| Compound | Case | Theory | Remark | Result |
|---|---|---|---|---|
| amorphous In-Ga oxide (In:Ga = 2:1) | In atom (neighbours O at 2.10, 2.11, 2.17, 2.27 and 2.35 Å; H at 1.89 Å; nearest metal Ga at 3.16 Å; 1.89 Å from the defect) at an O vacancy holding one H (charge +1; as H on metal; the missing O was bonded to 3 In and 1 Ga; nearest metals In at 2.2 Å, In at 2.2 Å, In at 2.2 Å, Ga at 2.3 Å and Ga at 4.0 Å) | r²SCAN | such values missed their lab check, which had only other elements; a learned potential made the glass; the sign means little, as η is near 1 | C_Q (e²qQ/h) of ¹¹⁵In -175 MHz; η_Q 0.90 |
| GaAs(110) (clean surface) | surface Ga atom (bonded to 3 As, and to C of the adsorbate; 0.3 Å below the adsorbate-free surface's top heavy atom) beside intact adsorbed Pt(MeCp)Me3, surface concentration Γ = 0.74 nm⁻² | HSE06 ΔSCF on r2SCAN+rVV10 geometries | its lab check passed, but had no case like this; partly dissociated, with a bond stretched by over 18% | gallium 2p3/2 core-electron binding energy shift (ΔCEBE) from the same level in the substrate -0.28 eV |